| Crystal | Symmetry | Method | Result |
|---|---|---|---|
| La4IrSn3 | Pmm2, no. 25 | r2SCAN | mean Bader charge (La) 1.32 e; mean Bader charge (Ir) -1.80 e; mean Bader charge (Sn) -1.16 e |
| Mn4CrS8 | R-3m, no. 166 | r2SCAN | mean Bader charge (Mn) 1.34 e; mean Bader charge (Cr) 1.40 e; mean Bader charge (S) -0.85 e |
| RbK2Pb2F7 | C2/m, no. 12 | r2SCAN | mean Bader charge (Rb) 0.91 e; mean Bader charge (K) 0.90 e; mean Bader charge (Pb) 1.55 e; mean Bader charge (F) -0.83 e |
| RaMn3(PO4)3 | Imma, no. 74 | r2SCAN+U | mean Bader charge (Ra) 1.73 e; mean Bader charge (Mn) 1.72 e; mean Bader charge (P) 3.86 e; mean Bader charge (O) -1.54 e |
| Y2ScHf3N6 | C2/m, no. 12 | r2SCAN | mean Bader charge (Y) 1.80 e; mean Bader charge (Sc) 1.75 e; mean Bader charge (Hf) 2.18 e; mean Bader charge (N) -1.98 e |
| CsIrPbH6 | P3m1 | r2SCAN | mean Bader charge (Cs) 0.82 e; mean Bader charge (Ir) 0.13 e; mean Bader charge (Pb) 0.98 e; mean Bader charge (H) -0.32 e |
| SrCuIn | C2/m, no. 12 | r2SCAN | mean Bader charge (Sr) 1.33 e; mean Bader charge (Cu) -0.75 e; mean Bader charge (In) -0.57 e |
| CaAgAu | Pnma, no. 62 | r2SCAN | mean Bader charge (Ca) 1.43 e; mean Bader charge (Ag) -0.31 e; mean Bader charge (Au) -1.12 e |
| C13H17BCl2N2 | Cc, no. 9 | r2SCAN+rVV10 | mean Bader charge (C) 0.09 e; mean Bader charge (H) 0.05 e; mean Bader charge (B) 2.02 e; mean Bader charge (N) -1.32 e; mean Bader charge (Cl) -0.71 e |
| Rb2CaPu3O12 | P-1 | r2SCAN+U | mean Bader charge (Rb) 0.91 e; mean Bader charge (Ca) 1.64 e; mean Bader charge (Pu) 2.76 e; mean Bader charge (O) -0.98 e |
| BaSnO3 | C2/c | r2SCAN | mean Bader charge (Ba) 1.59 e; mean Bader charge (Sn) 2.48 e; mean Bader charge (O) -1.36 e |
| BaThI6 | Cc, no. 9 | r2SCAN+rVV10 | mean Bader charge (Ba) 1.52 e; mean Bader charge (Th) 2.25 e; mean Bader charge (I) -0.63 e |
| Cu4Ge | Imma | r2SCAN | mean Bader charge (Cu) 0.02 e; mean Bader charge (Ge) -0.09 e |
| C9H9Cl2N3O3S | P-1, no. 2 | r2SCAN+rVV10 | mean Bader charge (C) 0.25 e; mean Bader charge (H) 0.22 e; mean Bader charge (O) -1.41 e; mean Bader charge (N) -0.99 e; mean Bader charge (S) 3.39 e; mean Bader charge (Cl) -0.23 e |
| Ca3Fe2N4 | Imm2, no. 44 | r2SCAN | mean Bader charge (Ca) 1.49 e; mean Bader charge (Fe) 0.81 e; mean Bader charge (N) -1.52 e |
| BaLu2F8 | C2/m, no. 12 | r2SCAN | mean Bader charge (Ba) 1.75 e; mean Bader charge (Lu) 2.38 e; mean Bader charge (F) -0.81 e |